Computed values

| formula | system | functional | remark | result |
|---|---|---|---|---|
| amorphous Al2O3 surface with an OH density of 7.2 nm⁻² | reaction O-H* + SiPh(OMe)3 → O-SiPh(OMe)2* + MeOH (SiPh(OMe)3 = trimethoxy(phenyl)silane), cell footprint 2.22 nm² | optB88-vdW//r2SCAN+rVV10 | r2SCAN+rVV10 missed its lab check on barriers; a higher saddle may lie on the way; an unconfirmed saddle; one patch of a glass that a learned potential made; the saddle may be that of another motion; the slab has a lower form | Ea from the adsorbed state 1.22 eV; ETS relative to the separated reactants -0.61 eV |
| amorphous SiO2 with 4.1 OH per nm², carrying the product of O-H* + Mo(MeCp)(CO)2(NO) → O-Mo(CO)2(NO)* + MeCpH | reaction Mo(CO)2(NO)* + H2 → MoH(CO)2(NO)* + H* (with that H on an atom that held the fragment), cell footprint 1.45 nm² | HSE06-D3(BJ)//r2SCAN+rVV10 | not checked against measurements; one patch of a glass that a learned potential made; the slab has a lower form | Ea from the adsorbed state 0.93 eV; ETS relative to the separated reactants 0.62 eV; reaction energy to the adsorbed products, relative to the separated reactants 0.46 eV |
| amorphous WO3 with 4.1 OH per nm² (a model of tungsten's native oxide), carrying the product of O-H* + MoOCl4 → O-MoOCl3* + HCl | reaction MoOCl3* + H2 → MoHOCl2* + HCl, 1.46 nm² cell | HSE06-D3(BJ)//r2SCAN+rVV10 | not checked against measurements; one patch of a glass that a learned potential made; the precursor's own reaction is doubtful; the reference surface relaxed to a lower form | Ea from the adsorbed state 1.34 eV; ETS relative to the separated reactants 1.21 eV; reaction energy to the adsorbed products, relative to the separated reactants 0.52 eV; energy of the separated products relative to the separated reactants 0.86 eV; gaseous product desorption energy 0.35 eV |
| clean Si0.5Ge0.5(100)-p(2×2) with buckled dimers | reaction Si3H8 → SiH(SiH3)2* + H*, cell footprint 1.22 nm² | rev-vdW-DF2//r2SCAN+rVV10 | r2SCAN+rVV10 missed its lab check on barriers; a lower path may exist; one random arrangement of the alloy | Ea from the adsorbed state 0.34 eV; ETS relative to the separated reactants -0.37 eV |
| Si(100)-(2×1), with one H on each dimer atom, carrying the product of Mo(MeCp)(CO)2(NO) → Mo(MeCp)(CO)(NO)* + CO | reaction MoH(MeCp)(CO)(NO)* + H2 → MoH2(CO)(NO)* + MeCpH, cell footprint 1.18 nm² | optB88-vdW//r2SCAN+rVV10 | not checked against measurements; a lower path may exist | Ea from the adsorbed state 1.47 eV; ETS relative to the separated reactants 1.37 eV |
| aminated monoclinic HfO2(001), with 3.8 bridging NH2 and 3.8 bridging OH per nm² | reaction C6H6N* + H* → aniline at a full inhibitor layer of aniline (bound by aniline + NH2* → C6H6N* + NH3; 3.8 per nm²), 1.06 nm² cell | optB88-vdW//r2SCAN+rVV10 | r2SCAN+rVV10 missed its lab check on layers' densities and losses; the slab has a lower form | barrier height 0.76 eV; reaction energy before product desorption -0.12 eV; ΔEr (gaseous product desorbed) 1.64 eV; gaseous product desorption energy 1.76 eV |
| clean (111) surface of platinum | reaction C6H17N2Si* + H2O → SiMe2(NMe2)2 + OH* at a full inhibitor layer of bis(dimethylamino)dimethylsilane (bound by SiMe2(NMe2)2 → SiC6H17N2* + ½ H2; 1.2 per nm²), cell footprint 1.67 nm² | optB88-vdW//r2SCAN+rVV10 | r2SCAN+rVV10 missed its lab check on layers' densities and losses | Ea from the adsorbed state 1.82 eV; ETS relative to the separated reactants 1.31 eV; reaction energy to the adsorbed products, relative to the separated reactants 0.35 eV; energy of the separated products relative to the separated reactants 1.73 eV; gaseous product desorption energy 1.38 eV |
| AlN(0001), with NH2 on three in four of the top Al atoms and NH3 on the rest, carrying the product of N-H* + MoO2Br2 → N-MoO2Br* + HBr | reaction MoO2Br* + H2 → MoHOBr(OH)*, 1.00 nm² cell | optB88-vdW//r2SCAN+rVV10 | not checked against measurements; the adsorbed and transition states count from slightly different forms of the surface; the polar slab has an unscreened field; the precursor's own reaction is doubtful; the reference surface relaxed to a lower form | Ea from the adsorbed state 1.64 eV |
| pristine cubic TaN(100), distorted | reaction [C2H3O2]* + HfCl4 → Cl* + [C2H3O2]HfCl3* at a full inhibitor layer of acetic acid (bound by AcOH → C2H3O2* + ½ H2; 5.2 per nm²), cell footprint 1.54 nm² | rev-vdW-DF2//r2SCAN+rVV10 | not checked against measurements; its electronic state is in doubt; the ideal slab's distortion is peculiar to this cell | Ea from the adsorbed state 0.98 eV |
| amorphous Si2N2O with 1.7 NH2, 3.4 OH and 3.4 NH per nm² | reaction O-H* + Mo(PhEt)2 → O-Mo(PhEt)(PhEt·H)* (Mo(PhEt)2 = bis(ethylbenzene)molybdenum), 1.18 nm² cell | r2SCAN+rVV10 | this method missed its lab check on barriers; a higher saddle may lie on the way; a lower path may exist; an unconfirmed saddle; its edge-sharing tetrahedra may be unusually reactive; one patch of a glass that a learned potential made; the slab has a lower form | Ea from the adsorbed state 1.43 eV; ETS relative to the separated reactants 0.47 eV |
| amorphous MoO3 with 4.1 OH per nm² (a model of molybdenum's native oxide), carrying the product of Ru(cymene)(chd) → Ru(cymene)* + chd | reaction Ru(cymene)* + H2 → RuH(cymene)* + H* (with that H on an atom that held the fragment), cell footprint 1.46 nm² | HSE06-D3(BJ)//r2SCAN+rVV10 | not checked against measurements; a lower path may exist; from a constrained structure, not a true saddle; includes a rearrangement of the surface; one patch of a glass that a learned potential made; the precursor's own reaction is doubtful | Ea from the adsorbed state 0.27 eV |
| amorphous TiO2 with 4.1 OH/nm², functionalized by O-H* + MoOCl4 → O-MoOCl3* + HCl | reaction MoOCl3* + H2 → MoHCl3(OH)*, cell footprint 1.46 nm² | ωB97M-V//r2SCAN+rVV10 | not checked against measurements; one patch of a glass that a learned potential made | Ea from the adsorbed state 1.95 eV; ETS relative to the separated reactants 1.88 eV; reaction energy to the adsorbed products, relative to the separated reactants 0.53 eV |